First-principles data

At the r2SCAN meta-GGA level, La2(SeO3)3 in P-1 shows an average volume of lanthanum atoms by Bader partitioning of 18.1 Å3, an average volume of selenium atoms by Bader partitioning of 17.3 Å3 and an average volume of oxygen atoms by Bader partitioning of 15.8 Å3.
At the r2SCAN meta-GGA level, Ga₃RuY₃Si₂ in P-62m, #189 shows an absorption cross section per unit volume of a small sphere in water from 400 to 700 nm of 9.0 μm²/μm³ and an absorption cross section per unit volume of a small sphere in water from 700 to 1350 nm of 3.7 μm²/μm³.
According to HSE06 hybrid DFT, ULiRbTe₃ in P2₁/m, #11 has a calculated electronic band gap of 1.55 eV.
According to r2SCAN+rVV10, KLiGa2Br8 in R-3 has a ΔE_hull of 12 meV atom⁻¹, an energy of cohesion of 2.98 eV per atom and a crystal density of 3.87 g/cm^3.
At the HSE06 hybrid DFT level, Ga₂HgCsI₈ in P-3, #147 shows a largest magnitude of the magnetisation integrated over one Hg-centred atomic sphere of 0.36 Bohr magnetons.
At the r2SCAN meta-GGA level, TmK₃F₆ in P2₁/c, #14 shows a conduction-band effective mass at 2° from the normal to the (001) plane of 0.57 m_e, an electron effective mass along a direction 2° from [100] of 0.58 m_e and a conduction-band effective mass along b of 0.59 m_e.
At the r2SCAN meta-GGA level, Al₂NbZr₃C₂ in P3m1, #156 shows a density of states at the Fermi level of 0.37 per eV per atom.
At the r2SCAN meta-GGA level, Heusler SnNi₂Sc shows a 3d orbital population per Sc atom (occupied states) of 2.0, an occupied Sc 3d band center relative to the Fermi level of -2.56 eV, a 3d orbital population per Ni atom (occupied states) of 9.0, an occupied Ni 3d band center relative to the Fermi level of -1.94 eV, a 5s orbital population per Sn atom (occupied states) of 1.4 and an occupied Sn 5s band center relative to the Fermi level of -8.64 eV.
According to r2SCAN meta-GGA, Cu₂BaGe in P6₃/mmc, #194 has a second-order elastic constant C11 of 135 GPa, a second-order elastic constant C12 of 52.9 GPa, a second-order elastic constant C13 of 20.6 GPa, a second-order elastic constant C33 of 94.4 GPa and a second-order elastic constant C44 of 10.0 GPa.
According to r2SCAN meta-GGA, GaIn₂Cu₃Se₆ in C2, #5 has an electron effective mass along a direction 6° from [100] of 0.052 m_e and an electron effective mass perpendicular to that direction of 0.053 m_e.
At the r2SCAN meta-GGA level, Bi₂VZr₆ in P-62m, #189 shows a ρλ product along the least favorable axis of 50.9 ×10⁻¹⁶ Ω m².
At the r2SCAN+U+rVV10 level, Fe₂Rb₃Cl₉ in P-3m1, #164 shows a volume of 25.4 Å^3/atom.
At the r2SCAN meta-GGA level, Ag₅CaF₈ in I-4, #82 shows a hole eff. mass (ab plane) of 7.2 m_e.
At the r2SCAN meta-GGA level, ZnAgRb₂F₆ in I4/mmm, #139 shows a formation energy per atom of -2.43 eV per atom.
According to r2SCAN meta-GGA, In₃Na₃GeO₈ in R-3m, #166 has a ΔE_hull of 34 meV atom⁻¹, an energy of cohesion of 4.34 eV per atom and a crystal density of 5.39 g/cm^3.
At the r2SCAN+rVV10 level, P4O7 in P21/c shows a calculated lowest direct bandgap of 4.28 eV.